{"formula": "CN₄Si₂", "sg": "Aea2", "case": "K substitutional on Si (K_{Si})", "xc": "DD-RSH-CAM", "distance from the K atom to its nearest neighbour, C (charge -1) [Å]": 2.62, "displacement of the K atom from the lattice site (charge -1) [Å]": 1.67, "distance from the K atom to its nearest neighbour, N (charge -2) [Å]": 2.52, "displacement of the K atom from the lattice site (charge -2) [Å]": 1.54, "distance from the K atom to its nearest neighbour, N (charge -3) [Å]": 2.49, "displacement of the K atom from the lattice site (charge -3) [Å]": 1.27}